Calculated properties

GaAl2Pd3Zr3 in Ama2 | DFT-LDA (remark: doubtful: it includes the strain energy of another functional's geometry) | energy relative to the Amm2 order with 33% unlike pairs: 2.323 meV/atom